Simulation summary

DD-PBE0 on HSE06 geometries gives a Be_Si-B_C pair in 4H-carborundum (4H polytype, charge 0, spin 1/2, on the hexagonal site of Si and the quasi-cubic site of C, about Cs symmetry, nucleus: Si with 3 C at 1.87 to 1.90 Å and 1 B at 1.96 Å, 1.96 Å from the atom with the most spin, mean of 2 alike) (remark: this charge is never the stable one; probably depends on the cell's size; the isotropic part lacks core polarization) an A_iso(²⁹Si) of 1.25 MHz and a b(²⁹Si) (A∥ = a + 2b) of -6.47 MHz.
HSE gives a Liᵢ-Pt_Si pair in Si (elemental silicon) (charge 0, spin 1/2, about C1 symmetry, nucleus: Si with 1 Pt at 2.35 Å, 3 Si at 2.35 to 2.39 Å and 1 Li at 2.66 Å, 2.35 Å from the atom with the most spin) (remark: the ground state is unsure; the isotropic part lacks core polarization) an A_iso(²⁹Si) of -70.4 MHz and a b(²⁹Si) (A∥ = a + 2b) of -14.8 MHz.